DFT results

At the GW (G0W0 from PBE) level, cubic Al₄Sb₃As (space group P4̄3m) shows a calculated bandgap of 1.40 eV. According to DFT (PBEsol), orthorhombic Ta₃VC₄ (space group Cmmm) has a bulk modulus K of 333 GPa. At the PW91 level, calcium carbide-I (space group I4/mmm) (-1.5% uniaxial deformation along [110]) shows a ΔE vs. the undeformed cell of 1.267 meV atom⁻¹ and a uniaxial stress σ (positive in tension) of -1.549 GPa. At the DFT (PBEsol) level, B2 TiOs (space group Pm3̄m) shows an electron-phonon resistivity at 300 K of 3.9 μΩ-cm. At the DFT (r2SCAN) level, B2 CoAl (space group Pm-3m) (+1% uniaxial strain along [001]) shows a calculated bandgap of 0.00 eV. Experimentally, unstrained CoAl (Pm-3m) has a band gap of 0 eV (metallic, no gap). At the DFT (PBEsol) level, cubic LaIr₂ (space group Fd3̄m) shows a modulus of rigidity (Hill average) of 72.91 GPa, a modulus of elasticity (Hill average) of 194.6 GPa, an elastic constant C11 of 271.4 GPa, an elastic constant C12 of 158.8 GPa, an elastic constant C44 of 86.68 GPa and a Hill-averaged Poisson ratio of 0.335. According to DFT (LDA), zinc-blende ZnS (space group F4̄3m) (applied [001]–[110] shear of +2.25%) has a ΔE vs. the undeformed cell of 1.524 meV atom⁻¹ and a shear stress of 1.160 GPa. According to MACE-MPA-0 (machine-learned potential), trigonal NiRhAl (space group P3m1) has a modulus of rigidity (Hill average) of 70.34 GPa, a modulus of elasticity (Hill average) of 185.1 GPa, an elastic constant C11 of 270.2 GPa, an elastic constant C12 of 110.4 GPa, an elastic constant C13 of 105.8 GPa and an elastic constant C33 of 328.2 GPa. At the PBE+D3(BJ) level, Janus SnSSe (+3% (0001) biaxial strain) shows a softest optical mode frequency at q = 0 (negative if unstable) of 141.2 cm-1. At the DFT (PBEsol) level, cubic K₄H₃Cl (space group Pm3̄m) shows an ε(0) of 9.8. According to DFT (PBEsol), Cd2STe (space group P-4m2) (+1.5% biaxial strain in the (001) plane) has a cell parameter a of 4.435 Å, a unit-cell edge length c of 6.006 Å, a density of 5.404 g/cm^3, a mean nearest-neighbour distance of 2.630 Å, a shortest S–neighbor distance in the first coordination shell of 2.578 Å and a distance from S to its farthest first-shell neighbor of 2.578 Å. At the DFT (PBEsol) level, hexagonal IrAu (space group P6̄m2) shows a net magnetic moment μ of 0.17 μB per atom. At the WC level, YGaN2 (space group P-4m2) shows a conduction-band effective mass of 0.22 m_0. At the vdW-DF2 level, cubic NbMo (space group Pm3̄m) (periodic 1/1 multilayer) shows a V/N of 17.9 Å³ per atom. According to DFT (PBE), tetragonal Ru₂Al₃ (space group I4/mmm) has an E_f of -0.68 eV atom⁻¹. According to RPBE, blue gold (AuIn₂) (+3% biaxial strain in (111), no Poisson relaxation) (remark: without LO-TO splitting) has a highest Γ-point phonon frequency of 99 cm-1.